r²SCAN+rVV10 gives the band of the Si-H stretch of SiH bonded to three Si (mixed with the antisymmetric Ge-H stretch of GeH3 bonded to Ge; 2 modes per cell) at the reacting site after the step Ge2H6(g) → GeH3* + GeH3* (at two bonded surface atoms (bare Ge and bare Ge)) on H-terminated Si(110) (apart from the reaction site) (in-plane cell area of 1.3 nm²) (remark: not checked against measurements; the product may have lower forms) an IR band intensity per simulation cell (electric field along the surface normal) of 5.5 km/mol.
DFT-PBEsol predicts that the band of the bend of OH bonded to Hf and Si (the higher in wavenumber of 2 such; one mode per cell) at the reacting site before the step (O)2HfCl2* + H2O → (O)2HfCl(OH)* + HCl (earlier: HfCl4 binds at O-H and loses Cl as HCl, then the grafted group loses Cl as HCl to another O-H) on a-SiO2 terminated by OH at an areal density of 4.1 nm⁻² (in-plane cell area of 1.5 nm²) (remark: not checked against measurements; one small patch, and a learned potential made the glass) has an IR band intensity per simulation cell (electric field along the surface normal) of 20 km/mol.